DFT results

The reaction PhPO3H2 → C6H6O3P* + H* (by O-H scission, opening one of the surface's Si-O bonds; PhPO3H2 = phenylphosphonic acid) on amorphous SiO2 with 4.1 OH per nm² (1.45 nm² cell) was studied in HSE06-D3(BJ)//r²SCAN+rVV10 (remark: r2SCAN+rVV10 missed its lab check on barriers; one patch of a glass that a learned potential made; the slab has a lower form), where its E_a from the adsorbed state equals 1.41 eV and its ΔE‡ relative to the separated reactants equals -0.43 eV. Within HSE06-D3(BJ)//r²SCAN+rVV10, the reaction Si-H* + SiH2(NEt2)2 → Si-SiH2(NEt2)* + HNEt2 (ligand exchange on a hydrogen-ended surface) on H-passivated Si(111) with a single H on every outermost Si atom (calculated in a cell of 1.15 square nanometers) (remark: not checked against measurements) is found to have an E_a (from the adsorbed state) of 0.96 eV, a saddle-point energy relative to the reactant asymptote of 0.24 eV, a reverse energy barrier from the product state before desorption of 0.68 eV and an overall activation energy (maximum energy increase from any state to any later state, including desorption) of 0.96 eV. The reaction Mo(PhEt)* + H2 → Mo(H2)* + PhEt (with further changes of bonds, with the co-reactant's H-H bond parted) on amorphous Si3N4 with 4.3 NH2 and 4.3 NH per nm², carrying the product of Mo(PhEt)2 → Mo(PhEt)* + PhEt (cell footprint 1.16 nm²) was studied in r²SCAN+rVV10 (remark: not checked against measurements; a lower path may exist; its edge-sharing tetrahedra may be unusually reactive; one patch of a glass that a learned potential made; other bonds change too; the precursor's own reaction is doubtful; the saddle covers only part of the step; the slab has a lower form), where its E_a from the adsorbed state equals 1.59 eV and its ΔE‡ relative to the separated reactants equals 1.47 eV. The reaction SiH3Me → SiH2Me* + H* (opening one of the surface's Si-Ge bonds; SiH3Me = methylsilane) on dimerized (100) face of Si0.5Ge0.5 (2×1 reconstruction, every dimer atom singly H-terminated) (cell footprint 1.22 nm²) was studied in HSE06-D3(BJ)//r²SCAN+rVV10 (remark: r2SCAN+rVV10 missed its lab check on barriers; one random arrangement of the alloy), where its E_a from the adsorbed state equals 2.03 eV and its ΔE‡ relative to the separated reactants equals 1.65 eV.